Simulation summary

Cs3Ag2Br7 (I4/mmm)
functional: r²SCAN+rVV10
reflectivity at 450 nm: 2 %
reflectivity at 550 nm: 5 %
reflectivity at 633 nm: 11 %
reflectivity at 650 nm: 13 %

Au1 Mg2 Pd2 (C2/m)
functional: DFT-r2SCAN
reflectivity at 450 nm: 48 %
reflectivity at 550 nm: 57 %
reflectivity at 633 nm: 66 %
reflectivity at 650 nm: 68 %